Computed values

Al1 As6 Ga5 in Cm, monoclinic, (001) biaxial strain, ε = -1.5% by GGA-PBE -> lattice parameter along the a axis 6.951 Å, unit-cell parameter b 12.04 Å, unit-cell parameter c 7.089 Å, crystal density 4.887 g/cm3, ⟨dNN⟩ 2.468 Å, d_min(Al–first shell) 2.459 Å
Al1 B1 N2 in P6̄m2, hexagonal by PET-MAD-S 1.6 (machine-learned potential) (remark: doubtful: it includes the strain energy of another functional's geometry) -> E_f -0.55 eV atom⁻¹
Al2 Cu1 in P4/mmm, tetragonal by PET-OMat-S (machine-learned potential) -> stiffness matrix element C44 47.40 GPa
In1 O3 Sc1 in P6₃/mmc, hexagonal by r2SCANh -> calculated smallest direct gap 3.540 eV
BiSbTe3 in Pmc21 by r2SCAN+rVV10 (remark: doubtful: it includes the strain energy of another functional's geometry) -> E_f -0.14 eV atom⁻¹
molybdenum diselenide (MoSe₂), isolated sheet by PBE+SOC -> calculated energy gap 1.45 eV
Ge1 Mg2 O6 Sn1 in Cc, monoclinic by r²SCAN -> lattice parameter along the a axis 10.94 Å, unit-cell parameter b 9.104 Å, unit-cell parameter c 5.550 Å, crystal density 4.394 g/cm3, ⟨dNN⟩ 1.868 Å, cell angle beta (conventional cell) 113.2 deg
HfVO4 in P4/mmm by r²SCAN -> lattice parameter along the a axis 3.464 Å, unit-cell parameter c 4.878 Å, crystal density 8.323 g/cm3, ⟨dNN⟩ 2.099 Å